A neutral Na-on-Ba antisite in NaBaHgBi (space group F-43m) (32-atom cell, from the pure elements) was studied in AM05 (remark: doubtful: it includes the strain energy of another functional's geometry), where its defect formation enthalpy ΔHf equals 1.96 eV.
Ru substituting for Ta in 1T-TaS2 (space group P-3m1) (1 in 9) was studied in MACE-MPA-0 (machine-learned potential) (remark: doubtful: it includes the strain energy of another functional's geometry), where its energy of substitution equals 1.21 eV.
Within DFT-PBEsol, Pd2CuAl4 (space group No. 123) is found to have a near-Fermi-level density of states (DOS, window half-width ≈ 0.4 eV) of 0.302 states/eV per atom.
La_Hf in Co2HfSi2 (space group No. 139) (substitution level 1/5) was studied in BLYP, where its near-Fermi-level density of states (DOS, window half-width ≈ 0.4 eV) equals 0.603 states/eV per atom.
Within DFT-PBEsol, Ba2LaFeO6 (space group Fm-3m) (remark: not the ground state) is found to have a total magnetic moment per atom of 0.30 μ_B/atom.
A (001)-oriented surface of Pb2O3 (dilead trioxide) (space group No. 62) (film thickness 11.7 Å) was studied in hybrid DFT (HSE06), where its average distance from each atom to its closest neighbor equals 2.135 Å, its geometric slab thickness excluding atomic radii equals 11.11 Å and its minimum atomic pair distance r_min equals 2.020 Å.
The (001) surface of FePdSb4 (space group P21/c) (12.8 Å film) was studied in r2SCAN+rVV10, where its near-Fermi-level density of states (DOS, window half-width ≈ 0.2 eV) equals 0.470 states/eV per atom.
Within DFT (r2SCAN), neutral Va_Sb (5-fold site) in CaSb3 (space group No. 12) (periodic cell with 32 atoms) is found to have a near-Fermi-level density of states (DOS, window half-width ≈ 0.4 eV) of 0.218 states/eV per atom.
Within hybrid DFT (HSE06), Au_Ga in HfCuGaAl (space group No. 47) (substitution level 1/8) is found to have an energy of substitution of 0.46 eV.
As substituting for P in YNiP2 (space group I-4m2) (1 in 18) was studied in hybrid DFT (HSE06), where its energy of substitution equals 0.36 eV.
BeCd3TeSe3 (space group R3m) was studied in r2SCAN-L, where its heat of formation equals -0.64 eV atom⁻¹.
A (11-20)-oriented surface of hexagonal perovskite cesium trichlorovanadate(II) (film thickness 7.2 Å) was studied in DFT-PBEsol (remark: not the ground state), where its total magnetic moment per atom equals 0.45 μ_B/atom.
Pb4Cd3S5Te2 (space group P1) was studied in hybrid DFT (HSE06), where its computed largest gap near EF equals 1.245 eV and its computed energy of the lowest unoccupied state relative to the highest occupied state equals 1.245 eV.
Hf substituting for Y in LaYSeS (space group R3m) (1 in 7) was studied in DFT (LDA), where its near-Fermi-level density of states (DOS, window half-width ≈ 0.4 eV) equals 0.492 states/eV per atom.
Within DFT (r2SCAN), MnAu3 (space group No. 139) is found to have a single-crystal elastic constant C12 of 124.8 GPa, a single-crystal elastic constant C13 of 129.0 GPa, a single-crystal elastic constant C33 of 167.4 GPa, a single-crystal elastic constant C44 of 47.33 GPa, a maximum spin magnetic moment on a single atom of 4.400 Bohr magnetons and a ν_VRH of 0.402.
A (100)-oriented surface of BeAs2 (space group No. 14) (film thickness 8.4 Å) was studied in mTASK, where its E_vac − E_VBM equals 5.02 eV.
A (010)-oriented surface of PbN3Br (space group No. 62) (film thickness 4.2 Å) was studied in HISS, where its computed energy gap equals 4.20 eV.
The (010) surface of CdHg2SeTe2 (space group Cmc21) (3.9 Å film) was studied in DFT (r2SCAN), where its computed direct band gap equals 1.424 eV.
A (110)-oriented surface of Rb2TeO2F4 (space group No. 12) (film thickness 5.2 Å) was studied in GW (G₀W₀@r2SCAN) (remark: doubtful), where its computed direct band gap equals 7.594 eV.
Fe3PdNi4 (space group No. 51) was studied in DFT-PBEsol, where its near-Fermi-level density of states (DOS, window half-width ≈ 0.4 eV) equals 0.833 states/eV per atom, its spin polarisation of the electronic states near the Fermi level equals -48.87 % and its maximum spin magnetic moment on a single atom equals 2.826 Bohr magnetons.
A (010)-oriented surface of KHO (space group No. 14) (film thickness 3.9 Å) was studied in optB88-vdW, where its E_vac − E_VBM equals 4.17 eV.
Within DFT-PBEsol, Y_In in wolframite indium orthotantalate (space group No. 13) (substitution level 1/4) is found to have an energy of substitution of -5.30 eV.
Within SevenNet-0 (machine-learned potential), a (010)-oriented surface of Hf2PtGe2 (space group No. 12) (film thickness 4.0 Å) is found to have a surface formation energy of 1.50 J/m2.
Pt_Ge in GeS2 (germanium disulphide) (space group No. 137) (substitution level 1/8) was studied in rev-vdW-DF2 (remark: doubtful), where its extinction coefficient k at 193 nm equals 1.740.